Simulation summary

a bilayer of GaSe-type Ga2SeTe (Se-Ga-Ga-Te from the bottom) on SnSe2 midway between AbC AbbA and AbC BccB stacking, sites lettered from the bottom, anions in capitals, strained to a common lattice
functional: LDA
remark: not checked against measurements; rough, as the gap is nearly or fully closed
energy relative to AbC AbbA stacking: 28.64 meV per unit cell
interlayer gap Δz between the interfacial atomic planes: 3.059 Å
change in electrostatic potential from the bottom vacuum to the top vacuum: 549.6 mV

F-terminated β-Ga$_2$O$_3$(010) (11.6 F/nm²), reaction Ga(CF3COO)* + F* + CF3COOH(g) → Ga(CF3COO)2* + HF(g) at a top Ga atom (originally bonded to 3 F and 2 O), surface area of 1.37 nm² per cell
functional: RPBE//r2SCAN+rVV10
remark: not checked against measurements; the surface is metastable, as it has a lower form
reaction energy of ligand uptake: 0.43 eV

16-formula-unit anatase TiO$_2$ cell containing 1 substitutional B_Ti and 1 interstitial H_i, most stable configuration found, fully relaxed cell
functional: LDA
remark: the same calculation in r2SCAN+rVV10 missed its lab check; the rutile cell can't hold a distortion that may lower it; these methods wrongly put other TiO2 phases below rutile
relative energy (rutile = 0): -11.3 meV per formula unit

clean m-HfO$_2$($\bar{1}$11), ligand transfer O* + SOF2 → O-SOF* + F*, which hands F to a top Hf atom (originally bonded to 6 O), surface area of 1.31 nm² per cell
functional: RPBE//r2SCAN+rVV10
remark: not checked against measurements
pre-reaction adsorption energy, negative for a bound state: 0.14 eV
energy of the product relative to the separated reactants: -1.21 eV

nickel monoaluminide (NiAl) (Pm$\bar{3}$m), decohesion at a (110) layer of copper atoms substituting for nickel, 1 Cu per 4 primitive 2D cells (2.16 nm⁻²), neutral cell, 2.02 Å interlayer gap at the cut, mixed Ni/Al termination on both sides, unseparated crystal containing Cu
functional: r²SCAN
q$_{Bader}$(Cu): -1.40 e
shortest copper-aluminum distance: 2.508 Å
elongation along the sheet normal: 0.02 Å

reaction Co(Me-amd)2* → Co(CH3NC(CH3)NCH2)(Me-amd)* + H* on Co/Si-terminated CoSi(100) precovered with 6.4 Cl per nm², 1.56 nm² cell, Me-amd: N,N'-dimethylacetamidinate
functional: optB88-vdW//rev-vdW-DF2
remark: the same calculation in rev-vdW-DF2 missed its lab check on clean surfaces' barriers; the barrier may be far too high, as the path may not begin at the reactant's lowest pose; the surface itself rearranges; the layer rearranges into a higher form than its reference, and a lower one may exist; the barrier may be too low, as DFT didn't follow the whole path
activation energy from the adsorbed reactant: 0.98 eV
transition-state energy relative to the gas-phase reactant: -1.91 eV

amorphous Al$_2$O$_3$ on an amorphous InGaZn$_4$O$_7$ substrate, O atom (bonded to 2 Al at 1.79 to 1.80 Å and 1 Zn at 1.92 Å; bonded to the added Zn; 2.4 Å into the amorphous Al2O3 from the interface) at Zn on Al's site (charge -1; 2.1 Å into the amorphous Al2O3 from the interface) in a stack
functional: HSE06 ΔSCF
remark: atoms' shifts narrowly missed their lab check; one small model of the interface
ΔE$_B$(O 1s) referenced to the average line position inside the a-Al$_2$O$_3$ layer without the defect: -0.17 eV

amorphous oxide of In and Ga in the atomic ratio 3:1, O atom (bonded to 2 In and 1 Ga; 2.88 Å from the defect) at an O vacancy with one H 2.3 Å away (charge -1; as H on metal; the missing O was bonded to 3 In; the metals nearest to the vacant site are In at 1.3 Å, In at 2.0 Å, In at 2.5 Å, In at 3.7 Å and In at 3.8 Å)
functional: HSE06 on r2SCAN geometries
remark: such values missed their lab check; a learned potential made the glass; the structure isn't a minimum in HSE06; it may ionize in a larger cell; metals trap two of the electrons, and in HSE06 such forms are almost never as stable as charge +1
¹⁷O C_Q: 5.37 MHz

inward diffusion of S at the Pd(111) surface, 1.7 S atoms/nm², from its most stable site up to 2.15 Å deep to that 2.15 to 4.3 Å deep
functional: BEEF-vdW on rescaled rev-vdW-DF2 geometries
remark: not checked against measurements; a host atom moved far off its site; the saddle leads to a state with a displaced host atom
ZPE-uncorrected overall barrier: 1.38 eV

gaseous SnCl3(NMe2), name: trichloro(dimethylamido)tin
functional: G0W0@ωB97X-D3(BJ)//ωB97X-D3(BJ)
remark: not checked against measurements
binding energy of occupied level 14, counted from the highest, with levels of like energy grouped: 20.8 eV
binding energy of occupied level 15, counted from the highest, with levels of like energy grouped: 23.5 eV
binding energy of occupied level 16, counted from the highest, with levels of like energy grouped: 25.0 eV
binding energy of occupied level 17, counted from the highest, with levels of like energy grouped: 25.7 eV
binding energy of occupied level 18, counted from the highest, with levels of like energy grouped: 28.1 eV

gas-phase dissociative ionization e⁻ + MgPhCl → MgCl + Ph⁺ + 2 e⁻
functional: r2SCAN-D4//ωB97X-D3(BJ)
remark: not checked against measurements
thermochemical threshold E$_{th}$(0 K): 11.01 eV

S-substituted N dangling bond with two Si back-bonds near the Si$_3$N$_4$/polar GaN interfaces, depth 2.5 Å in a-Si$_3$N$_4$ from interface 2 with the N face (000$\bar{1}$) of GaN
functional: HSE06
remark: one site in one model; one charge is only metastable; the glass itself may hold the carrier; this method missed its lab check
-1/-2 CTL relative to the GaN VBM: 4.20 eV

interstitial O near the a-HfO$_2$/a-In$_3$GaZn$_2$O$_8$ interface, in a-HfO$_2$ 1.4 Å from interface 2, nearest neighbours 2 Hf + 1 O when q = 0, 2 Hf + 1 Zn when q = -2
functional: r²SCAN
remark: one site in one model; a metastable level in HSE06; the defect moves or rebonds away from this site; not converged with the cell's size; the same calculation in HSE06 missed its lab check
(-1/-2) charge transition level above the a-In$_3$GaZn$_2$O$_8$ VBM: 0.42 eV

θ-Al2O3 (C2/m), Hf on Al's site next to Si on Al's site, charge +1, spin 1/2, on the Al site with 4 O at a mean 1.77 Å and the Al site with 6 O at a mean 1.93 Å, about Cs symmetry, nucleus: Si with 4 O at 1.63 to 1.66 Å, part of the defect, 3.23 Å from the atom with the most spin
functional: HSE06
remark: this charge is never the stable one; the isotropic part lacks core polarization
isotropic HFCC of ²⁹Si: -5.91 MHz
silicon-29 dipolar hyperfine coupling constant (A∥ − A$_{iso}$)/2: -0.31 MHz

the gas-phase dissociative electron attachment e⁻ + InCl2(iPr-amd) → InCl(iPr-amd)⁻ + Cl, iPr-amd: N,N'-diisopropylacetamidinato
functional: B2GP-PLYP-D3(BJ)//ωB97X-D3(BJ)
remark: not checked against measurements
thermochemical threshold E$_{th}$(0 K): 1.83 eV

gaseous VEt2(OH), name: diethyl(hydroxo)vanadium
functional: ωB97M-V//ωB97X-D3(BJ)
remark: not checked against measurements
adiabatic electron affinity (rearranged anion): 0.86 eV